Relaxed structures from a DFT study of Cu on Zn's site at the perfect screw dislocation in ZnS (F-43m)

They can include metastable forms and reference structures, such as a clean host or a free molecule. Learned potentials proposed many of the starting structures, and made any amorphous part.

The defect in the dipole's cell (CuS288Zn287, charge -1), relaxed in r2SCAN:
576
Lattice="20.1315 -18.6379 1.9058 19.5898 18.6379 -1.9058 0 0 15.2456" pbc="T T T"
Zn 13.946 9.662 -0.681
Zn 27.184 9.736 -0.747
Zn 24.978 6.629 -0.649
S 24.978 8.968 -0.603
S 13.946 11.986 -0.631
S 22.778 5.844 -0.536
Zn 18.363 6.572 -0.525
S 18.362 8.906 -0.535
Zn 20.558 9.701 -0.51
S 20.549 12.034 -0.395
Zn 16.134 12.774 -0.435
Zn 22.742 12.83 -0.431
S 16.099 15.095 -0.188
S 22.697 15.161 -0.204
Zn 18.275 15.902 -0.132
S 1.881 -0.385 0.165
Zn 4.059 0.425 0.218
Zn 37.17 0.35 0.248
Zn 25.155 -2.653 0.277
S 34.99 -0.457 0.333
Zn 11.924 -2.745 0.401
S 8.471 -0.351 0.411
S 4.031 2.749 0.445
S 29.66 -3.43 0.565
Zn 32.713 3.441 0.641
Zn 6.221 3.538 0.62
S 6.225 5.864 0.668
Zn 29.654 -5.75 0.79
Zn 30.462 0.342 0.756
S 30.518 2.682 0.846
S 32.714 5.784 0.786
Zn 8.433 6.615 0.889
Zn 28.289 6.603 1.026
Zn 10.632 9.723 0.954
Zn 9.795 -5.767 1.128
S 10.656 2.68 1.069
S 12.851 5.782 1.126
S 28.29 8.948 1.131
Zn 10.638 0.353 1.162
S 26.084 5.861 1.237
S 15.055 8.885 1.238
S 7.592 -6.56 1.308
Zn 12.867 3.446 1.273
Zn 26.108 3.516 1.328
Zn 15.056 6.554 1.285
Zn 23.869 9.73 1.32
S 9.809 -3.432 1.363
S 17.287 2.681 1.449
S 19.473 5.812 1.387
Zn 21.673 6.604 1.374
S 21.669 8.941 1.388
Zn 17.252 9.671 1.368
Zn 31.764 -2.723 1.516
S 28.342 -0.314 1.471
S 23.898 2.739 1.466
Zn 19.486 3.477 1.497
S 17.246 12.001 1.466
S 23.861 12.067 1.452
Zn 19.435 12.8 1.524
Zn 5.292 -2.667 1.636
S 15.131 -0.458 1.573
S 21.75 -0.381 1.745
Zn 17.321 0.35 1.662
Zn 23.966 0.406 1.745
Zn 21.575 15.934 1.732
S 19.393 15.127 1.751
S 19.665 -3.51 2.061
Zn 15.26 -2.764 2.077
Zn 21.855 -2.695 2.087
S 5.169 -0.36 2.106
S 38.303 -0.418 2.122
Zn 0.763 0.389 2.094
S 26.274 -3.446 2.224
Zn 19.746 -15.158 2.321
S 17.519 -6.637 2.349
Zn 19.711 -5.834 2.29
S 13.086 -3.558 2.313
Zn 28.409 -2.527 2.27
Zn 33.826 0.306 2.291
Zn 7.339 0.448 2.32
S 17.556 -15.956 2.368
S 19.744 -12.826 2.429
Zn 21.938 -12.027 2.442
S 21.942 -9.696 2.426
Zn 17.524 -8.967 2.448
S 24.135 -6.57 2.361
Zn 15.323 -12.087 2.534
Zn 24.14 -8.897 2.494
Zn 26.338 -5.77 2.474
S 31.664 -0.52 2.503
S 33.83 2.651 2.512
S 7.335 2.766 2.538
S 15.328 -9.753 2.58
Zn 13.107 -5.875 2.555
S 28.561 -9.691 2.684
S 30.763 -6.587 2.739
Zn 31.601 6.576 2.719
Zn 29.35 3.467 2.797
S 9.541 5.816 2.825
Zn 10.902 -8.924 2.865
Zn 9.54 3.482 2.93
S 29.404 5.82 2.897
S 11.739 8.915 2.89
S 10.904 -6.585 2.988
Zn 11.747 6.583 3.004
Zn 13.946 9.663 3.13
Zn 27.185 9.736 3.064
Zn 32.962 -5.865 3.168
Zn 6.473 -5.79 3.246
S 11.808 -0.52 3.219
S 13.971 2.652 3.211
S 27.205 2.708 3.172
S 16.164 5.78 3.207
Zn 24.984 6.625 3.159
S 24.979 8.966 3.208
S 13.946 11.987 3.18
Zn 16.171 3.445 3.333
S 22.781 5.845 3.274
Zn 18.363 6.572 3.285
S 18.362 8.906 3.276
Zn 20.559 9.7 3.301
S 32.944 -3.556 3.409
Zn 8.593 -2.623 3.422
Zn 13.986 0.31 3.429
Cu 27.259 0.407 3.397
S 20.595 2.716 3.414
Zn 22.799 3.505 3.365
S 20.549 12.034 3.417
Zn 16.133 12.773 3.376
Zn 22.743 12.83 3.38
S 6.423 -3.45 3.493
Zn 35.108 -2.762 3.643
S 18.444 -0.417 3.598
S 25.087 -0.348 3.624
Zn 20.639 0.385 3.626
S 16.1 15.095 3.623
S 22.698 15.161 3.607
Zn 18.276 15.902 3.679
Zn 18.556 -2.734 3.945
S 16.372 -3.543 4.001
S 22.966 -3.481 4.016
S 1.881 -0.385 3.977
Zn 4.059 0.425 4.029
Zn 25.149 -2.615 4.075
S 34.993 -0.456 4.143
Zn 37.172 0.351 4.058
S 20.863 -15.921 4.214
S 20.821 -6.605 4.208
Zn 23.017 -5.8 4.244
Zn 11.924 -2.745 4.213
S 8.471 -0.351 4.223
Zn 16.431 -15.196 4.296
Zn 23.051 -15.12 4.26
Zn 18.629 -12.066 4.342
Zn 20.829 -8.934 4.325
Zn 16.411 -5.867 4.251
S 4.031 2.749 4.257
S 16.435 -12.859 4.423
S 23.05 -12.791 4.351
S 18.634 -9.733 4.352
S 25.252 -9.67 4.416
S 14.22 -6.651 4.449
S 27.454 -6.558 4.411
S 29.669 -3.429 4.356
Zn 32.71 3.437 4.449
Zn 6.221 3.538 4.432
Zn 25.247 -11.999 4.466
Zn 14.218 -8.98 4.499
S 6.225 5.865 4.48
Zn 27.457 -8.888 4.562
Zn 29.655 -5.745 4.595
Zn 30.398 0.361 4.583
S 32.712 5.781 4.597
S 12.012 -9.72 4.74
S 30.509 2.688 4.653
Zn 8.433 6.616 4.7
Zn 28.288 6.603 4.826
Zn 10.632 9.725 4.765
Zn 9.795 -5.767 4.94
S 10.656 2.68 4.881
S 12.851 5.783 4.938
S 28.289 8.947 4.943
Zn 10.638 0.353 4.974
Zn 26.113 3.5 5.046
S 26.085 5.855 5.048
S 15.055 8.885 5.049
S 7.592 -6.56 5.12
Zn 12.867 3.446 5.084
Zn 15.056 6.554 5.095
Zn 23.869 9.73 5.13
S 9.81 -3.432 5.174
S 19.473 5.812 5.198
Zn 21.673 6.604 5.181
S 21.67 8.941 5.199
Zn 17.252 9.672 5.179
Zn 31.757 -2.735 5.316
S 28.298 -0.373 5.328
S 17.286 2.682 5.26
S 23.901 2.746 5.272
Zn 19.485 3.478 5.304
S 17.246 12.001 5.278
S 23.861 12.067 5.264
Zn 19.435 12.8 5.335
Zn 5.292 -2.667 5.447
S 15.131 -0.458 5.384
Zn 17.321 0.351 5.472
Zn 23.948 0.407 5.462
Zn 21.575 15.934 5.543
S 21.743 -0.382 5.557
S 19.393 15.127 5.562
S 19.664 -3.511 5.874
Zn 15.26 -2.763 5.888
Zn 21.854 -2.698 5.887
S 5.169 -0.36 5.917
S 38.304 -0.418 5.933
Zn 0.764 0.389 5.905
S 26.283 -3.451 6.029
Zn 19.746 -15.157 6.133
Zn 19.711 -5.835 6.1
S 13.086 -3.558 6.125
Zn 28.45 -2.579 6.095
Zn 33.833 0.309 6.095
Zn 7.339 0.448 6.131
S 17.557 -15.956 6.179
S 19.744 -12.826 6.241
S 21.942 -9.697 6.238
S 17.519 -6.638 6.16
S 24.133 -6.572 6.172
Zn 15.321 -12.088 6.345
Zn 21.938 -12.027 6.254
Zn 17.524 -8.968 6.259
Zn 24.14 -8.899 6.305
Zn 26.335 -5.771 6.282
S 31.664 -0.51 6.296
S 33.83 2.653 6.321
S 7.336 2.766 6.349
S 15.328 -9.754 6.392
Zn 13.107 -5.875 6.366
S 28.561 -9.69 6.496
S 30.763 -6.584 6.549
Zn 31.601 6.575 6.528
Zn 29.388 3.475 6.598
S 9.541 5.816 6.636
Zn 10.902 -8.924 6.675
Zn 9.54 3.482 6.741
S 29.399 5.818 6.708
S 11.739 8.916 6.702
S 10.904 -6.585 6.8
Zn 11.747 6.583 6.815
Zn 13.946 9.664 6.941
Zn 27.184 9.736 6.873
Zn 32.962 -5.863 6.978
S 11.807 -0.52 7.03
S 13.971 2.652 7.022
S 27.189 2.769 6.988
S 16.163 5.78 7.018
Zn 24.981 6.625 6.96
S 24.979 8.966 7.019
S 13.945 11.989 6.99
Zn 6.473 -5.79 7.057
Zn 16.171 3.445 7.143
S 22.779 5.846 7.086
Zn 18.363 6.573 7.096
S 18.362 8.907 7.087
Zn 20.558 9.701 7.111
S 32.943 -3.551 7.215
Zn 8.592 -2.623 7.234
Zn 13.986 0.31 7.241
Zn 27.204 0.444 7.191
S 20.594 2.718 7.224
Zn 22.794 3.509 7.165
S 20.549 12.034 7.228
Zn 16.134 12.774 7.187
Zn 22.742 12.83 7.191
S 6.423 -3.45 7.305
S 18.442 -0.417 7.409
S 25.024 -0.356 7.428
Zn 20.633 0.389 7.434
S 16.099 15.096 7.433
S 22.697 15.161 7.419
Zn 35.109 -2.76 7.452
Zn 18.276 15.902 7.49
S 16.372 -3.544 7.813
S 22.97 -3.474 7.827
Zn 18.555 -2.735 7.756
S 1.881 -0.385 7.788
Zn 4.06 0.425 7.84
Zn 25.163 -2.656 7.882
Zn 37.172 0.351 7.869
S 20.863 -15.921 8.026
S 20.822 -6.603 8.019
Zn 11.924 -2.745 8.024
S 34.991 -0.455 7.952
S 8.471 -0.351 8.034
Zn 16.432 -15.194 8.107
Zn 23.052 -15.12 8.072
Zn 20.83 -8.932 8.136
Zn 16.41 -5.868 8.062
Zn 23.018 -5.798 8.054
S 4.032 2.749 8.068
S 16.435 -12.858 8.234
S 23.05 -12.79 8.162
Zn 18.63 -12.064 8.153
S 18.635 -9.731 8.163
S 25.252 -9.67 8.228
S 27.454 -6.558 8.223
S 29.674 -3.436 8.184
Zn 6.221 3.538 8.243
Zn 25.247 -11.999 8.277
Zn 14.217 -8.982 8.31
S 14.219 -6.652 8.26
Zn 30.486 0.34 8.346
Zn 32.715 3.439 8.259
S 6.225 5.865 8.292
Zn 27.457 -8.889 8.373
Zn 29.658 -5.757 8.411
S 32.71 5.781 8.408
S 30.511 2.676 8.46
Zn 8.433 6.615 8.512
S 12.01 -9.723 8.551
Zn 28.291 6.606 8.641
Zn 10.633 9.721 8.578
S 10.656 2.68 8.692
S 12.851 5.783 8.749
Zn 9.795 -5.767 8.751
Zn 10.638 0.353 8.785
S 28.289 8.948 8.754
S 7.592 -6.56 8.931
Zn 12.867 3.447 8.896
Zn 26.083 3.532 8.899
S 26.082 5.866 8.861
Zn 15.056 6.555 8.907
S 15.055 8.886 8.86
Zn 23.868 9.73 8.94
S 9.809 -3.432 8.986
S 19.472 5.813 9.009
Zn 21.671 6.605 8.992
S 21.669 8.942 9.01
Zn 17.252 9.672 8.99
Zn 31.773 -2.743 9.132
S 28.326 -0.35 9.127
S 17.286 2.682 9.071
S 23.888 2.751 9.086
Zn 19.483 3.479 9.115
S 17.245 12.002 9.089
S 23.861 12.067 9.075
Zn 19.434 12.8 9.147
S 15.13 -0.458 9.196
Zn 5.292 -2.667 9.259
Zn 17.319 0.351 9.284
Zn 23.925 0.424 9.309
S 21.738 -0.383 9.367
S 19.392 15.127 9.374
Zn 21.574 15.934 9.355
S 19.666 -3.51 9.685
Zn 15.259 -2.764 9.699
Zn 21.855 -2.7 9.702
S 5.169 -0.36 9.729
S 38.304 -0.417 9.743
Zn 0.764 0.389 9.716
S 26.282 -3.447 9.849
Zn 19.746 -15.157 9.944
Zn 19.711 -5.835 9.912
S 13.086 -3.558 9.936
Zn 28.452 -2.609 9.923
Zn 33.836 0.308 9.907
Zn 7.339 0.448 9.943
S 17.557 -15.956 9.99
S 21.942 -9.695 10.049
S 17.519 -6.637 9.972
S 24.134 -6.568 9.984
S 19.744 -12.825 10.052
Zn 21.938 -12.026 10.065
Zn 17.524 -8.968 10.071
Zn 24.14 -8.898 10.116
Zn 26.338 -5.777 10.096
S 31.666 -0.518 10.111
S 33.829 2.652 10.132
Zn 15.321 -12.088 10.156
S 15.327 -9.754 10.203
Zn 13.107 -5.875 10.178
S 7.336 2.766 10.161
S 28.561 -9.69 10.308
Zn 31.602 6.575 10.342
S 30.764 -6.587 10.365
Zn 29.395 3.472 10.411
S 9.541 5.816 10.447
Zn 10.902 -8.924 10.487
S 29.399 5.814 10.519
S 11.739 8.915 10.515
S 10.904 -6.585 10.611
Zn 9.54 3.482 10.553
Zn 11.747 6.582 10.627
Zn 27.185 9.737 10.687
Zn 32.964 -5.868 10.792
S 11.807 -0.521 10.842
S 13.971 2.652 10.834
S 27.19 2.77 10.801
S 16.163 5.78 10.829
Zn 24.977 6.632 10.78
S 24.978 8.969 10.831
Zn 13.946 9.662 10.753
S 13.945 11.987 10.805
Zn 6.473 -5.79 10.868
S 22.777 5.848 10.898
Zn 18.362 6.573 10.908
S 18.362 8.907 10.898
Zn 20.558 9.701 10.923
S 32.944 -3.556 11.032
Zn 8.592 -2.623 11.045
Zn 27.199 0.448 11.021
S 20.59 2.718 11.036
Zn 16.171 3.445 10.956
Zn 22.785 3.514 10.989
S 20.549 12.034 11.039
Zn 16.133 12.773 10.999
Zn 22.742 12.83 11.002
S 6.423 -3.451 11.116
Zn 13.986 0.31 11.053
S 18.44 -0.418 11.22
S 25.024 -0.355 11.24
S 16.097 15.096 11.248
S 22.697 15.161 11.23
Zn 35.112 -2.762 11.265
Zn 20.63 0.389 11.251
Zn 18.274 15.902 11.303
S 16.372 -3.544 11.624
S 22.97 -3.474 11.64
Zn 18.554 -2.735 11.568
S 1.88 -0.385 11.6
Zn 25.161 -2.659 11.709
Zn 4.059 0.425 11.652
Zn 37.174 0.351 11.68
S 20.863 -15.921 11.837
S 20.823 -6.602 11.831
Zn 11.923 -2.745 11.836
S 34.994 -0.456 11.762
S 8.471 -0.351 11.846
Zn 16.432 -15.195 11.918
Zn 23.052 -15.12 11.883
Zn 20.83 -8.932 11.948
Zn 16.41 -5.868 11.873
Zn 23.019 -5.8 11.868
S 4.031 2.749 11.88
S 16.434 -12.858 12.045
S 23.05 -12.79 11.973
Zn 18.629 -12.065 11.965
S 18.635 -9.731 11.974
S 25.252 -9.669 12.039
S 27.453 -6.557 12.036
S 29.667 -3.43 11.995
Zn 25.247 -11.998 12.089
Zn 14.217 -8.982 12.122
S 14.219 -6.653 12.072
Zn 32.719 3.44 12.073
Zn 6.221 3.538 12.055
S 6.225 5.865 12.103
Zn 27.457 -8.889 12.186
Zn 29.657 -5.754 12.223
Zn 30.488 0.35 12.176
S 32.711 5.782 12.22
S 30.514 2.682 12.274
Zn 8.433 6.615 12.323
S 12.01 -9.723 12.362
Zn 10.632 9.723 12.389
S 10.656 2.68 12.503
Zn 28.292 6.604 12.457
Zn 9.795 -5.767 12.562
Zn 10.638 0.352 12.597
S 12.852 5.782 12.561
S 28.289 8.946 12.565
S 7.592 -6.56 12.742
Zn 12.867 3.446 12.708
Zn 26.084 3.532 12.727
S 26.082 5.866 12.672
Zn 15.056 6.554 12.719
S 15.055 8.885 12.672
S 9.809 -3.432 12.797
S 19.472 5.812 12.821
Zn 21.671 6.605 12.809
S 21.669 8.941 12.822
Zn 17.252 9.671 12.802
Zn 23.867 9.731 12.754
Zn 31.778 -2.734 12.945
S 28.329 -0.346 12.92
S 17.286 2.682 12.883
S 23.888 2.75 12.898
Zn 19.483 3.479 12.932
S 17.246 12.001 12.901
S 23.861 12.068 12.886
S 15.13 -0.458 13.007
Zn 19.435 12.8 12.958
Zn 5.292 -2.667 13.07
Zn 17.32 0.351 13.098
Zn 23.926 0.423 13.137
S 21.738 -0.383 13.178
S 19.392 15.127 13.185
Zn 21.575 15.934 13.166
S 19.664 -3.51 13.496
Zn 15.26 -2.764 13.511
Zn 21.852 -2.7 13.518
S 5.169 -0.36 13.54
Zn 0.763 0.389 13.528
S 38.302 -0.418 13.556
Zn 19.711 -5.835 13.724
S 13.086 -3.558 13.747
S 26.287 -3.443 13.663
Zn 33.84 0.307 13.719
S 17.556 -15.956 13.802
Zn 19.746 -15.157 13.755
S 17.519 -6.637 13.783
S 24.135 -6.567 13.796
Zn 28.461 -2.604 13.756
Zn 7.339 0.448 13.754
S 19.744 -12.825 13.863
Zn 21.939 -12.026 13.876
S 21.943 -9.695 13.86
Zn 17.524 -8.968 13.883
Zn 24.141 -8.897 13.928
Zn 26.338 -5.774 13.91
S 31.675 -0.522 13.919
S 33.83 2.652 13.945
Zn 15.322 -12.088 13.968
S 15.327 -9.753 14.014
Zn 13.107 -5.875 13.989
S 7.335 2.766 13.972
S 28.561 -9.691 14.119
S 30.762 -6.585 14.175
Zn 29.393 3.468 14.236
Zn 31.601 6.574 14.156
Zn 10.902 -8.924 14.299
S 9.541 5.815 14.259
S 29.4 5.814 14.332
S 11.739 8.915 14.325
S 10.903 -6.586 14.422
Zn 9.54 3.482 14.364
Zn 11.747 6.582 14.438
Zn 32.962 -5.866 14.605
S 13.971 2.651 14.646
S 27.191 2.769 14.614
S 16.163 5.78 14.641
Zn 6.473 -5.79 14.68
S 11.807 -0.521 14.653
S 32.939 -3.557 14.849
S 20.594 2.717 14.849
Zn 16.171 3.445 14.768
Zn 22.795 3.507 14.813
S 6.423 -3.45 14.927
Zn 8.592 -2.623 14.857
Zn 13.986 0.31 14.864
Zn 27.206 0.444 14.851
S 18.444 -0.417 15.032
Zn 35.106 -2.761 15.079
S 25.024 -0.354 15.053
Zn 20.637 0.387 15.07
S 16.372 -3.544 15.435
Zn 18.555 -2.734 15.381
S 22.966 -3.475 15.451
S 20.863 -15.921 15.648
S 20.822 -6.603 15.643
Zn 16.432 -15.195 15.73
Zn 23.051 -15.12 15.695
Zn 16.41 -5.867 15.685
Zn 23.018 -5.799 15.681
S 23.05 -12.79 15.785
Zn 18.63 -12.065 15.776
S 18.635 -9.732 15.786
Zn 20.83 -8.932 15.759
S 27.453 -6.559 15.847
S 16.435 -12.858 15.856
Zn 25.247 -11.999 15.9
S 25.251 -9.67 15.85
Zn 14.217 -8.982 15.934
S 14.219 -6.652 15.883
Zn 27.457 -8.89 15.997
S 12.01 -9.723 16.174
